Simulation summary

Compound, Space group, Method, Remark, Net moment [μB/atom]
Br4Li2Sb, "I4/mmm, no. 139", r²SCAN+rVV10, the magnetic order is undecided, 0.03